DFT results

* WC (space group P-6m2, no. 187), K solute, rich limits set by the pure elements or spontaneous vacancies, ignoring other compounds: r²SCAN (remark: this method missed its lab check; may not be converged with the cell's size; this route is in doubt) equilibrium activation energy Q for diffusion via W vacancies in the W-rich limit, measured from its lowest-energy site 8.47 eV, equilibrium activation energy for diffusion by the W vacancy mechanism, relative to its most stable site (C-rich limit) 8.01 eV